Computed values

At the HSE06 level, Au3BiTe4 in C2/m, no. 12 (in the unit cell of Ag3BiTe4) shows a DOS within ~0.2 eV of EF of 0.243 states/eV per atom.

At the LAK level, vanadium aluminum carbide MAX phase (biaxially strained by +2.25% in the (10-10) plane) shows a DOS within ~0.2 eV of EF of 0.548 states/eV per atom.

At the PBEsol level, dinickel silicide in P63/mmc, no. 194 (in the unit cell of Pt2Si) shows a DOS within ~0.2 eV of EF of 0.713 states/eV per atom and a highest spin magnetic moment among all atomic sites of 0.000 μ_B.

At the OFR2 level, Ti5C4N in Immm (+2.25% biaxial strain in the (010) plane, other dimensions held) shows a DOS within ~0.2 eV of EF of 0.204 states/eV per atom.

At the r2SCAN+D3(BJ) level, Pt3SeS3Te2 in P3m1, no. 156 shows a DOS within ~0.2 eV of EF of 0.237 states/eV per atom.

According to LDA (VWN), MgSe2 in P-3m1, no. 164 (remark: doubtful) has a DOS within ~0.2 eV of EF of 0.678 states/eV per atom.

At the PBEsol level, Ag2Cu4Al in R3m, no. 160 shows a DOS within ~0.2 eV of EF of 0.288 states/eV per atom.

At the HSE06 level, Au5Zn4Al in P4/mmm shows a DOS within ~0.2 eV of EF of 0.209 states/eV per atom.

At the r2SCAN level, Nb3W3Mo2 in Cmm2, no. 35 (uniaxially strained by +1% along [100]) shows a DOS within ~0.2 eV of EF of 0.561 states/eV per atom, a strain-induced change in total energy of 1.626 meV per atom and a σ (uniaxial, tension positive) of 3.258 GPa.

According to AM05, Mg3Lu4Al in P4/mmm, no. 123 (under biaxial strain of +2.4% in the (001) plane, other dimensions fixed) has a DOS within ~0.2 eV of EF of 0.843 states/eV per atom.

At the r2SCAN+SOC level, Ag2Al in Cmcm, no. 63 shows a DOS within ~0.2 eV of EF of 0.264 states/eV per atom.

At the PBEsol level, Ta3Zr3VBi2 in P-62m shows a DOS within ~0.2 eV of EF of 0.952 states/eV per atom.

At the AM05 level, Zr4TiC4 in I4/m, no. 87 shows a DOS within ~0.2 eV of EF of 0.301 states/eV per atom.

At the r2SCAN level, FeCoSi in P63/mmc shows a DOS within ~0.2 eV of EF of 0.643 states/eV per atom, a degree of spin polarisation around EF of -45.58 % and a highest spin magnetic moment among all atomic sites of 2.715 μ_B.

According to r2SCAN+SOC, lead iron tantalate in P4/mmm, no. 123 (remark: not the ground state) has a DOS within ~0.2 eV of EF of 0.105 states/eV per atom and a maximum magnitude of the site-projected orbital moment of 0.025 μ_B.

According to LDA, NbCo4Ti5 in P4/mmm, no. 123 has a DOS within ~0.2 eV of EF of 1.267 states/eV per atom and a highest spin magnetic moment among all atomic sites of 0.000 μ_B.

According to optB88-vdW, TiMoReSe6 in Cm, no. 8 (biaxially strained by -3.6% in the (010) plane) has a DOS within ~0.2 eV of EF of 0.235 states/eV per atom.

At the HSE06 level, ZnPt4Ni2Pd2 in Imm2, no. 44 shows a DOS within ~0.2 eV of EF of 0.395 states/eV per atom, a degree of spin polarisation around EF of -15.43 % and a highest spin magnetic moment among all atomic sites of 1.457 μ_B.

At the LDA level, PtAuF4 in C2/m, no. 12 shows a DOS within ~0.2 eV of EF of 0.703 states/eV per atom.

At the PBEsol level, LuPd2Sb in Fm-3m, no. 225 shows a DOS within ~0.2 eV of EF of 0.280 states/eV per atom and an avg. Fermi velocity vF of 5.649 10⁵ m/s.

According to HSE06, Ca6AlSnO2 in Fm-3m, no. 225 has a DOS within ~0.2 eV of EF of 0.467 states/eV per atom.

According to HSE06, YPt5As in P4/mmm has a DOS within ~0.2 eV of EF of 0.174 states/eV per atom.

At the HSE06 level, AgCu3Sn3 in I4mm, no. 107 shows a DOS within ~0.2 eV of EF of 0.332 states/eV per atom.

According to r2SCAN, Nb4Al3 in I4/mmm, no. 139 (under biaxial strain of +3% in the (001) plane, other dimensions fixed) has a DOS within ~0.2 eV of EF of 0.829 states/eV per atom, a strain-induced change in total energy of 29.62 meV per atom and a ⟨σ∥⟩ (tension positive) of 8.848 GPa.